Simulation summary

crystal & case & method & remark & b(⁹¹Zr) (axial hf coupling, A∥ = a + 2b) [MHz] \\
\hline
m-ZrO$_2$ & $\mathrm{H_{i}}$-$\mathrm{Ta_{Zr}}$ pair, charge +1, spin 1/2, about C1 symmetry, nucleus: Zr with 7 O at 2.05 to 2.26 Å, 3.54 Å from the atom with the most spin & PBEsol on HSE06 geometries & hardly checked against measurements for such a metal; this charge is never the stable one; the isotropic part lacks core polarization & 0.48 \\